Crystal  Symmetry  Case  Functional  Remark  γ_surf [J m-2]
YTiTaO6(1 3 2)  P2/m, no. 10  -  r2SCAN  -  1.09
Ru3In2Sb5(1 1 1)  I-43m, no. 217  -  r²SCAN+rVV10  -  1.26
CaLaAgS3(1 0 1)  Pnma, no. 62  -  r2SCAN  -  0.58
Pb2ZrTiO6  P4mm  (211) surface  r2SCAN  -  0.96
CoNiGe4  P4/mmm  (112) surface, no spin  r2SCAN  -  1.11
TlAgTe(0 1 0)  Pnma, no. 62  -  r²SCAN+rVV10  -  0.44
PtBe2Al(2 1 1)  Fm-3m, no. 225  -  r2SCAN  -  1.33
BiCuOSe(1 0 2)  P4/nmm, no. 129  -  r²SCAN+rVV10  -  0.66
YTa2O5N  Pna21  (310) surface  r2SCAN  -  1.28
CsBaAsSe4(1 0 0)  Pnma, no. 62  -  r²SCAN+rVV10  -  0.20
KMg2BiSe(0 0 1)  P2/m, no. 10  -  r²SCAN+rVV10  -  0.42
Ba8In8O19(2 0 1)  Cm, no. 8  -  r2SCAN  may be polar  0.94
CsW3Br3Cl4(01-12)  R3, no. 146  -  r2SCAN  -  0.09
TaRe5Te8(1 0 0)  P1, no. 1  -  r²SCAN+rVV10  -  0.40
LuZrCo4(1 0 0)  F-43m, no. 216  no spin  PBEsol  -  2.39
MgMo3Te4I4  R3m  (10-11) surface  r²SCAN+rVV10  -  0.33
Ta3Nb(2 1 0)  Pm-3n, no. 223  -  r2SCAN  -  2.43
MgB2N2  R-3m  (10-17) surface  r2SCAN  -  0.60
Tl2MgNiAl10F36(0 1 2)  P-1, no. 2  -  r2SCAN  may be polar  0.83
Al4SbAs3(3 3 1)  P-43m, no. 215  -  r²SCAN+rVV10  -  1.09
GdAuO3  Pnma  (010) surface  r2SCAN  -  0.67
TaPdPt2(2 0 1)  P21/m, no. 11  -  r2SCAN  -  2.27
Si3As4O12  P1  (001) surface  r2SCAN  -  0.29
NaVN2(1 1 2)  I-42d, no. 122  -  r2SCAN  -  1.49
Bi2CuI7  P1  (01-1) surface  r²SCAN+rVV10  -  0.16
Rb3Mo2N5(11-20)  R-3c, no. 167  -  r2SCAN  may be polar  0.78
NaLi2Zr3Se4S2(1 2 0)  Fddd, no. 70  -  r2SCAN  -  0.48
Y2NiZn(1 1 0)  Fm-3m, no. 225  no spin  r2SCAN  -  1.12
Tl2WO3(TeO3)  P213  (100) surface  r2SCAN  perhaps lowered by a distortion  0.27
NiHg(2 1 0)  Pm-3m, no. 221  no spin  r2SCAN  -  0.96
AlSi4C4N(1 3 0)  Cmc21, no. 36  -  r2SCAN  -  2.68
Sr2HgAs2(1 3 0)  Cmc21, no. 36  -  r²SCAN+rVV10  -  0.75